Calculated properties

1. RuC2 (Pmmn), (100) facet, 5.1 Å film: r²SCAN (remark: doubtful: the cells may differ in a second way, such as a distortion that only some of them made, so their differences needn't come from the stated change) density of states within about 0.2 eV of the Fermi level 0.587 states/eV per atom
2. PbCdTe2 (R3m): LDA mean electron mass 0.28 m_e
3. C14 TaCo2 (P6_3/mmc), Fe_{Co} center (site 2 of 2), 4.17% Fe: PBEsol lattice constant a 4.700 Å, lattice constant c 7.647 Å, mean distance from the doped site to its 6 nearest neighbours 2.337 Å, change in volume per atom 0.115 %
4. HfTiTa2Si8 (Cm): LAK (remark: doubtful: it includes the strain energy of another functional's geometry) energy of mixing from TiTaSi4 and HfTaSi4 in the C2/m structure 1.707 meV/atom